monoclinic CaAg6Al6 in C2/m, #12 by HSE06 hybrid DFT => electronic DOS in a window of about ±0.4 eV centered on the Fermi energy 0.241 states/eV per atom
orthorhombic Mg8Pd2Sn3 in Cmmm, #65, neutral V(Mg) (7-fold site), 26-atom supercell, referenced to the pure elements by SCAN (remark: doubtful: it includes the strain energy of another functional's geometry) => energy of formation 1.4 eV
LiBa2RuO6 in Fm-3m, (110) surface, 5.6 Å film by r2SCAN meta-GGA => VBM depth below vacuum 4.9 eV
cubic HfNH in F-43m, #216 by HSE06 hybrid DFT => calculated width of the largest electronic gap close to EF 3.025 eV, calculated highest occupied to lowest unoccupied eigenvalue gap 3.025 eV
triclinic CdSnPSb in P1, #1, Pb(Sn), sublattice concentration 1/10 by TM (remark: doubtful: it includes the strain energy of another functional's geometry) => substitution energy E_sub 0.8 eV
tetragonal CuAgB2S4 in I-4, #82 by DFT (PBEsol) => enthalpy of formation -0.3 eV per atom
GeTe in P3m1 by vdW-DF-C09 => electronic DOS in a window of about ±0.2 eV centered on the Fermi energy 0.138 states/eV per atom
Sr2Ca2SbBiO in I4mm, (100) surface, 4.8 Å film by HISS+SOC => calculated VBM–CBM gap 0.8 eV
orthorhombic CaCu2O3 in Pmmn, #59, K(Ca), sublattice concentration 1/8 by r2SCAN meta-GGA => electronic DOS in a window of about ±0.4 eV centered on the Fermi energy 0.260 states/eV per atom
(10-10)-oriented rhombohedral TaMo7 surface in R-3m, #166, t_film = 6.4 Å by HSE12s (remark: doubtful: it includes the strain energy of another functional's geometry) => specific surface energy 3.6 J/m2
orthorhombic Cu2GeS2Te in Imm2, #44, N(S), sublattice concentration 1/10 by DFT (PBEsol) => calculated highest occupied to lowest unoccupied eigenvalue gap 0.000 eV
(10-10)-oriented hexagonal Hf3Rh2PdAl3 surface in P-62m, #189, t_film = 12.3 Å by BEEF-vdW => WF 4.2 eV
double perovskite Ba2CdTeO6, neutral Cd(Ba), 30-atom supercell, referenced to the pure elements by r2SCAN meta-GGA (remark: doubtful: the cell's symmetry or starting geometry may have kept it from a lower structure) => energy of formation 6.3 eV
Cr2AlC MAX phase in P6_3/mmc, #194, Ir(Al), sublattice concentration 1/8 by r2SCAN meta-GGA => electronic DOS in a window of about ±0.4 eV centered on the Fermi energy 0.589 states/eV per atom, spin polarization near the Fermi level 7.82 %, total spin magnetic moment of the cell 14.83 Bohr magnetons, highest spin magnetic moment among all atomic sites 1.385 Bohr magnetons
TiPdIn, (10-10) thin film, ≈8-Å-thick layer by DFT-LDA => calculated VBM–CBM gap 0.0 eV
(11-20)-oriented trigonal Fe2CoNi3 surface in P-3m1, #164, t_film = 3.7 Å by HSEsol (remark: doubtful: it includes the strain energy of another functional's geometry) => specific surface energy 2.0 J/m2
WMo2SnS8 in Pm, sheet, 2 layers by rev-vdW-DF2 => cleaving energy 0.4 J/m2
LaRuIrP2 in P4/nmm, (100) surface, 6.3 Å film by vdW-DF-C09 => WF 3.7 eV
monoclinic LiAuP2 in C2/m, #12 by DFT (PBEsol) => enthalpy of formation -0.3 eV per atom
monoclinic TiGeO4 in C2/m, #12 by PBEsol+U => calculated VBM–CBM gap 2.9 eV
La5CS4 in I4/m, (110) surface, 12.9 Å film by r2SCAN meta-GGA => calculated VBM–CBM gap 0.0 eV
Li2InAlSe4 in I-42m, neutral Li vacancy, 40-atom cell by r²SCAN+rVV10 => total spin magnetic moment of the cell 1 Bohr magnetons, highest spin magnetic moment among all atomic sites 0.119 Bohr magnetons
(11-20)-oriented rhombohedral SrCoGe2 surface in R-3m, #166, t_film = 4.0 Å by HSE06 hybrid DFT => net magnetic moment μ 0.4 μB/atom
LaRhAsO in P4/nmm, (100) surface, 8.2 Å film by mBEEF (remark: doubtful: it includes the strain energy of another functional's geometry) => specific surface energy 0.9 J/m2
tetragonal TiCoPtAl in I-4m2, #119, neutral V(Pt), supercell size: 32 atoms by r2SCAN meta-GGA => mean outward displacement of first-shell atoms from the defect site -0.061 Å, maximum atomic displacement in the host lattice 0.228 Å
monoclinic LaBrI2 in P2_1/m, #11, neutral V(La), 32-atom supercell, referenced to the pure elements by DFT (PBEsol) (remark: doubtful) => energy of formation 8.8 eV
orthorhombic Y4As3Sb in Cmmm, #65, Te(Sb), sublattice concentration 1/4 by r2SCAN meta-GGA => a 8.384 Å, b lattice parameter 11.84 Å, c lattice constant 4.180 Å, average distance from the impurity site to the 6 nearest atoms 3.067 Å, relative change in volume per atom -0.158 %
InAlGa2As2Sb2 in Cm by r2SCAN meta-GGA => average distance from Al to its 4 nearest neighbors 2.572 Å, average distance from Ga to its 4 nearest neighbors 2.584 Å
hexagonal Ag3Sn in P6_3/mmc, #194, neutral N(i), supercell size: 24 atoms by DFT-LDA => electronic DOS in a window of about ±0.4 eV centered on the Fermi energy 0.287 states/eV per atom
Cu5Zn6 in Immm, (010) surface, 9.4 Å film by HSE06 hybrid DFT (remark: doubtful) => electronic DOS in a window of about ±0.2 eV centered on the Fermi energy 0.239 states/eV per atom
Co2Ge3 in C2/c, (010) surface, 9.9 Å film by HSE06 hybrid DFT => calculated VBM–CBM gap 0.0 eV
(10-10)-oriented rhombohedral Sc2Te3 surface in R-3, #148, t_film = 8.1 Å by HISS => calculated minimum direct band gap 1.333 eV